{"formula": "amine-functionalized monoclinic HfO2(001) bearing 3.8 bridging NH2 and 3.8 bridging OH groups per square nanometer", "case": "O atom (in CHO2; bonded to C, and to Hf of the surface) of reacted HCOOH (split into CHO2 (on Hf) and H (on N)), adsorbate coverage of 0.95 per nm²", "xc": "HSE06 ΔSCF on r2SCAN+rVV10 geometries", "remark": "not checked against measurements; the surface is metastable, as it has a lower form; other products may be lower", "core-level O 1s binding-energy shift (relative to O bonded to C in gaseous HCOOH) [eV]": -1.79}
{"formula": "amorphous indium-zinc oxide (1:2 In:Zn)", "case": "O atom (bonded to 2 In and 2 Zn; 3.74 Å from the defect) at an O vacancy holding two H (charge +2; as one H on metal and a hydroxyl; the missing O was bonded to 2 In and 1 Zn; nearest metals Zn at 1.9 Å, In at 2.0 Å, In at 2.0 Å, In at 3.2 Å and Zn at 3.9 Å)", "xc": "r2SCAN meta-GGA", "remark": "not checked against measurements; a learned potential made the glass; without the cell's charged background, about 0.2 eV higher per unit of positive charge; with the core hole its sign may differ", "initial-state O 1s binding-energy shift (relative to its element's mean in the defect-free film) [eV]": 0.31, "initial-state O 1s binding-energy shift (relative to the same atom without the defect) [eV]": -0.02}
{"formula": "water-induced Si–O bond scission in aqueous Si(OSiH3)(OH)2-OSiH3 (a molecular model of SiO2)", "case": "1 further explicit water, in pure water, associative path", "xc": "B3LYP-D4/C-PCM", "remark": "this method missed its lab check", "Gibbs energy rise at 25 °C (between the two points that set ωB97M-V's barrier) [kJ/mol]": 121.8}
{"formula": "AlAs", "sg": "F-43m", "case": "B on Al's site at the Al core of the perfect 60° dislocation, Burgers vector 1/2⟨110⟩, line along ⟨110⟩, glide plane (111), core structure: glide set, with a 5/7 ring and a single period, one defect per 16.1 Å of line", "xc": "HSE06 on r2SCAN geometries", "remark": "the same calculation in r2SCAN missed its lab check in Si", "binding energy to the dislocation (positive if they attract, charge 0) [eV]": 0.91}
{"formula": "SiC", "sg": "P63mc", "case": "B on Si's site at the Si core of the Frank partial of vacancy type, 4H polytype, Burgers vector 1/4[0001], line along ⟨11-20⟩, fault plane (0001), lowest core structure found, one defect per 12.3 Å of line", "xc": "r2SCAN meta-GGA", "remark": "not checked against measurements", "transition level above the bulk valence band (+1/0, at the core) [eV]": 1.12, "transition level above the bulk valence band (0/-1, at the core) [eV]": 1.51, "transition level above the bulk valence band (0/-1, in the bulk) [eV]": 0.11}
{"formula": "OH/H2O-terminated GaN(0001) (3:1 ratio, one ligand on every top Ga)", "case": "etch step *Ga + *OH + HBr(g) → *Ga-Br + H2O(g) (HBr turning OH into H2O), 1.05 nm² surface cell", "xc": "transition-state theory on HSE06-D3(BJ)//r2SCAN+rVV10", "remark": "not checked against measurements; a higher saddle may lie on the way; other bonds change too; the polar slab has an unscreened field; the products lie above the transition state; the saddle covers only a later part of the step; the saddle may be that of another motion; the surface is metastable, as it has a lower form", "log10 of the rate of crossing the barrier in s⁻¹ (from the gas at 1 Torr, per free site, 600 °C)": 4.4, "log10 of the rate constant of crossing the barrier in s⁻¹ (from the start of the path, 25 °C)": 7.2, "log10 of the rate constant of crossing the barrier in s⁻¹ (from the start of the path, 250 °C)": 9.3, "log10 of the rate constant of crossing the barrier in s⁻¹ (from the start of the path, 600 °C)": 10.5}
{"formula": "Sn on the Ni site at the coincidence interface between NiAl(110) and O-terminated α-quartz SiO2(0001)", "case": "1.74 nm² of interface per solute atom, surface cell ratio 15:8, relative rotation 30°, residual SiO2 strain 2.9% / 0.8%", "xc": "r2SCAN meta-GGA", "remark": "not checked against measurements; an idealized interface, with no sites tried inside the SiO2; the partner has distorted; the conductor would break within itself first; the fracture surfaces are metastable; the bare oxygen-rich face may have a lower form", "free-surface segregation energy from a substitutional site in bulk NiAl (negative if bound) (solute on the NiAl fracture surface) [eV]": -5.13}
{"formula": "amorphous oxide with a metal composition of In:Ga:Zn = 5:1:3", "case": "O atom (bonded to 4 In; 3.51 Å from the defect) at an O vacancy holding one H (charge +1; as H on metal; the missing O was bonded to 4 In; nearest metals In at 2.0 Å, In at 2.0 Å, In at 2.3 Å, In at 3.6 Å and In at 3.6 Å)", "xc": "r2SCAN meta-GGA", "remark": "such values missed their lab check; a learned potential made the glass", "quadrupole coupling C_Q of ¹⁷O [MHz]": 4.15, "field-gradient asymmetry η": 0.85}
{"formula": "the reaction Al(N(CH3)2)2(Cp)* → Al(N(CH3)2)2* + (Cp)* on Al/Ru-terminated RuAl(110)", "xc": "rev-vdW-DF2", "remark": "this method missed its lab check; an adsorbate's ring lies on the surface, and has nearly left its metal", "activation barrier from the adsorbed reactant [eV]": 0.77}
{"formula": "half-OH, half-H terminated Ge(100)-(2×1) surface (one of each per dimer, every OH on the same side of the row) with Cl in place of 1.6 OH per nm²", "case": "removal of one surface atom as GeCl(g), 1.28 nm² surface cell", "xc": "RPBE//r2SCAN+rVV10", "remark": "not checked against measurements; an upper bound", "removal energy (at the easiest site found, with any ligands taken from the surface) [eV]": 3.48}
{"formula": "amorphous In-Ga oxide (In:Ga = 1:2)", "case": "Ga atom (bonded to 4 O; 2.61 Å from the defect) at interstitial H (charge -1; as a hydroxyl; nearest metals Ga at 2.4 Å, Ga at 2.6 Å, In at 2.7 Å, Ga at 2.9 Å and In at 2.9 Å)", "xc": "HSE06 on r2SCAN geometries", "remark": "such values missed their lab check; a learned potential made the glass; metals trap two of the electrons, and in HSE06 such forms are almost never as stable as charge +1; includes a lasting rearrangement of the glass", "quadrupole coupling C_Q of ⁷¹Ga [MHz]": 21.1}
{"formula": "the reaction Sc(acac)3(g) + 11/2 Si2Cl6(g) + 1/2 H2(g) → ScSi(s) + 10 SiCl2(g) + 9/2 C2H2(g) + 6 CO(g) + 13 HCl(g)", "case": "acac: acetylacetonate", "xc": "optB88-vdW//rev-vdW-DF2", "remark": "this method missed its lab check, putting depositions too far uphill", "electronic reaction energy [eV]": 48.98, "reaction free energy with each gas at 1 bar (200 °C) [eV]": 26.37, "reaction free energy with each gas at 1 bar (300 °C) [eV]": 22.24, "reaction free energy with each gas at 1 bar (400 °C) [eV]": 18.13}